{"formula": "KMg4Sb3", "sg": "P4/mmm, no. 123", "xc": "GGA-PBEsol", "softest optical mode frequency at q = 0 (negative if unstable) [cm^-1]": 49.00}
{"formula": "ScCuTe2", "sg": "P-421m, no. 113", "xc": "optB88-vdW", "CBM effective mass [m₀]": 0.40}
{"formula": "CaHfCu4Al2", "sg": "P-6m2, no. 187", "xc": "SOGGA11", "density of states within about 0.2 eV of the Fermi energy [states/eV per atom]": 0.482}
{"formula": "Ag2AlBSe4", "sg": "I-4, no. 82", "xc": "GGA-PBEsol", "Hill shear modulus [GPa]": 17.71, "VRH-averaged elastic modulus E [GPa]": 49.10, "stiffness matrix element C11 [GPa]": 95.87, "stiffness matrix element C12 [GPa]": 62.89, "stiffness matrix element C13 [GPa]": 61.73}
{"formula": "CdLaSn", "sg": "P63/mmc, no. 194", "xc": "optB88-vdW", "remark": "doubtful: it includes the strain energy of another functional's geometry", "formation energy [eV per atom]": -0.51}
{"formula": "PdNb2Se6", "sg": "C2/m, no. 12", "xc": "optB88-vdW", "density of states within about 0.2 eV of the Fermi energy [states/eV per atom]": 0.185}
{"formula": "Ge3Si", "sg": "R3m, no. 160", "xc": "HSE", "calculated band gap Eg [eV]": 1.01}
{"formula": "Ga3PSb2", "sg": "P3m1, no. 156", "case": "pressure: 0.5 GPa", "xc": "r2SCAN+D3(BJ)", "density of states within about 0.2 eV of the Fermi energy [states/eV per atom]": 0.030}
{"formula": "CdHg3Zn4S8", "sg": "P3m1", "xc": "LDA", "volume [Å3/atom]": 21.5}
{"formula": "SrPtAgGe2", "sg": "I-4m2", "xc": "SevenNet-0 (machine-learned potential)", "remark": "without LO-TO splitting", "ω_max(Γ) [cm^-1]": 174}
{"formula": "CrZrWN3", "sg": "P3m1", "xc": "TM", "volume [Å3/atom]": 10.2}
{"formula": "MoSi2-type Ti2Pd", "sg": "I4/mmm", "case": "-0.75% biaxial strain in the (110) plane", "xc": "r²SCAN", "softest optical mode frequency at q = 0 (negative if unstable) [cm^-1]": 151.7}
{"formula": "CsPSSe2", "sg": "Immm", "case": "-1.6% uniaxial strain along [100]", "xc": "GGA-PBEsol", "volume [Å3/atom]": 31.4}
{"formula": "La5ScRh2Zn4", "sg": "I4mm, no. 107", "xc": "GGA-PBEsol", "formation energy [eV per atom]": -0.38}
{"formula": "Rb2Zn2OSe2", "sg": "C2/m, no. 12", "case": "[100] axis strained uniaxially by -1%", "xc": "r²SCAN", "calculated band gap Eg [eV]": 2.52}
{"formula": "Au5Sn", "sg": "R32", "case": "at 20 GPa", "xc": "GGA-PBEsol", "density of states within about 0.2 eV of the Fermi energy [states/eV per atom]": 0.240}